Simulation summary

isolated neutral B–Pt diatomic system, lowest electronic state found, spin-unrestricted; scalar-relativistic CCSD(T) (remark: unlike r2SCAN's); net number of unpaired spins (0.2 Å apart) 1; net number of unpaired spins (0.25 Å apart) 1
an isolated pair of neutral He and Xe atoms, lowest electronic state found, spin-unrestricted; scalar-relativistic r2SCAN (remark: spin-contaminated, so the true ground state's may differ); net number of unpaired spins (0.1 Å apart) 0.00; net number of unpaired spins (0.2 Å apart) 0.00; net number of unpaired spins (0.4 Å apart) 0.00; net number of unpaired spins (0.45 Å apart) 0.00; net number of unpaired spins (0.5 Å apart) 0.00
isolated neutral Cd–Lu diatomic system, lowest electronic state found, spin-unrestricted; scalar-relativistic r2SCAN; net number of unpaired spins (0.9 Å apart) 3; net number of unpaired spins (1 Å apart) 3; net number of unpaired spins (1.1 Å apart) 3; net number of unpaired spins (1.2 Å apart) 3; net number of unpaired spins (1.3 Å apart) 3; net number of unpaired spins (1.4 Å apart) 3
an isolated pair of neutral Xe and Ir atoms, lowest electronic state found, spin-unrestricted; scalar-relativistic r2SCAN; net number of unpaired spins (2.6 Å apart) 3; net number of unpaired spins (2.8 Å apart) 3